DFT results

Cd2HgZnS4 (#156), +0.8% (0001) biaxial strain; DFT-PBE; computed bandgap energy 0.66 eV
HfTaB2 (#123); DFT-PBEsol; Debye temperature from elastic constants 470.0 K
B8N7P (#6), uniaxial strain ∥ [010]: +0.8%; DFT-PBEsol; average volume per atom 6.6 Å3/atom
gallium(II) sulfide (GaS) (#194), initially NiAs-type; PBE+D3(BJ); N(E) within ~0.2 eV of E_F 0.300 states/eV per atom; average Fermi velocity 7.514 10⁵ m/s; relative energy vs. the P-6m2 polymorph 208.5 meV atom⁻¹